- Bi3LaTe6 [R3m]: r²SCAN+rVV10 theoretical density 7.07 g/cm^3, energy above the lowest-energy combination of other phases 50 meV per atom, cohesion energy 3.31 eV atom⁻¹
- Ti3Ge2 [P4/mbm]: r2SCAN compression modulus 138 GPa
- stannite Cu2ZnGeS4 [I-42m], (001) surface: the study of adsorption in HSE06 (starting from r²SCAN's structures) adsorption energy E_ads of S at the HSE06 level 1.30 eV
- MnMoB2 [Pmmn]: r2SCAN maximum on-site magnetic moment 2.33 μB, saturation magnetization 0.71 T, absolute spin polarisation at the Fermi level 3 %, lowest energy among non-FM spin configurations, referenced to FM 6 meV per magnetic atom